Computed values

HSE predicts that Mn4AgC2As (space group P-6m2) (remark: doubtful) has a frequency of the lowest Γ-point optical mode (negative values denote imaginary frequencies) of 51.84 cm^-1. HSE06+D3 predicts that CO2 (space group P4_2/mnm) (at a pressure of 2 GPa) (remark: doubtful: two programs disagree under rVV10) has a volume change of -15.22 %. r²SCAN gives In3AlGaP2As3 (space group Pm) (-2.4% strain applied along the [001] axis) a computed band gap of 0.77 eV. OFR2 predicts that Zn7PbSe7Te (space group P3m1) (remark: doubtful: it includes the strain energy of another functional's geometry) has a formation energy of -0.63 eV atom⁻¹.